Computed values

PET-MAD-S 1.6 (machine-learned potential) run on wurtzite HgTe [#186], at 0.5 GPa finished: relative enthalpy ΔH vs. the P3221 polymorph = -31.87 meV atom⁻¹
HSE06 hybrid DFT run on Se [#152], at 1 GPa (remark: doubtful: it includes the strain energy of another functional's geometry) finished: relative enthalpy ΔH vs. the P3221 polymorph = -0.230 meV atom⁻¹